Computed values

rev-vdW-DF2 predicts that Al(CH$_3$)$_2$* + NiCl$_2$* -> Al(CH$_3$)$_2$Cl* + NiCl* on Al-terminated Ni$_2$Al$_3$ (10$\bar{1}$1) (remark: the saddle is only one stage's, and another may be higher; DFT didn't follow the whole path) has a nickel-chlorine distance in the activated complex (bond being broken) of 3.22 Å, an Al-Cl bond length in the transition state (forming bond) of 2.40 Å, a magnitude of the imaginary frequency at the transition state in the rigid-slab approximation of 21 cm⁻¹, a net Bader charge of the adsorbate at the transition state of -3.18 e and a zero-point energy contribution to the forward activation barrier of 0.00 eV.